Computed values

## Hf2 N1 Si1 (P63/mmc)
MACE-MPA-0 (machine-learned potential) results
lowest zone-center optical phonon frequency (negative if imaginary): 58.76 cm-1

## In2 Sc3 Ti3 (Amm2)
BEEF-vdW results
mean density of states in a window of roughly ±0.2 eV centred on EF: 1.387 states/eV per atom
near-EF spin polarization: -26.54 %
largest atomic spin magnetic moment: 0.455 Bohr magnetons

## As1 Co1 S4 (C2/m)
MS-PBEl results
harmonic mean of the directional hole effective masses: 0.800 m0

## Ba2 Fe1 O6 Ti1 (Fm-3m)
GGA-PBEsol results
net spin moment: 0.2 μB per atom

## Cu1 Ni4 Ta1 (F-43m)
MACE-MPA-0 (machine-learned potential) results
remark: without LO-TO splitting
highest-frequency Γ mode without LO–TO splitting: 391 cm-1

## As1 Ga4 P1 Sb2 (I-4)
PET-MAD-S 1.6 (machine-learned potential) results
lowest zone-center optical phonon frequency (negative if imaginary): 72.70 cm-1
κl,avg (300 K): 20.80 W/mK
lattice contribution to the thermal conductivity normal to the c axis at room temperature: 21.71 W/mK
κL,c(300 K): 18.97 W/mK
isotopically pure lattice thermal conductivity κ_pure at room temperature, averaged over x, y and z: 21.30 W/mK

## Na2 O6 Se1 Si1 (R3)
LDA results
electron band mass: 0.63 m0

## YK2BiSeS3 (Pm)
PET-OMAD-S (machine-learned potential) results
remark: without LO-TO splitting
highest-frequency Γ mode without LO–TO splitting: 246 cm-1

## As2 H2 K3 Rb1 Zn2 (Pm), uniaxially strained by -3.6% along [001]
SevenNet-l3i5+D3(BJ) (machine-learned potential) results
E_strained − E_unstrained: 0.861 meV atom⁻¹
uniaxial stress (tension positive): -0.323 GPa

## In1 N6 Sc5 (P-3m1)
GGA-PBEsol results
remark: doubtful: the gap is so narrow that the bands may be inverted
harmonic mean of the directional hole effective masses: 0.377 m0

## Hf1 P2 Y1 (C2/m)
HSE results
volume per atom: 20 Å³ per atom

## Cd1 Cu2 Mg1 (Fm-3m), at the lattice parameters of MgCu2In
HSE results
computed VBM–CBM gap: 0.0 eV